Simulation summary

crystal & space group & case & functional & volume per atom [Å³/atom] \\
\hline
O$_{4}$SiTe & Cmmm & at 10 GPa & PBE+D3(BJ) & 10.8 \\
GaInN$_{2}$ & P3m1 & - & PBEsol & 13.4 \\
AgCuNi$_{4}$Sn$_{2}$ & R$\bar{3}$m & - & PW91 & 14.2 \\
BiFe$_{3}$Ga & R$\bar{3}$m & (0001) in-plane biaxial strain of -0.8% & PET-OMat-S (machine-learned potential) & 15.4 \\
Cd2SeTe & P-4m2 & - & PBE & 32.6 \\
Co3PbC & Pm-3m & - & PBE & 11.9 \\
La$_{2}$MoN$_{6}$W & Pmm2 & - & PBE & 13.9 \\
Pb3HfNb2O9 & Cmmm & -2% biaxial strain in the (001) plane & PBEsol & 13.0 \\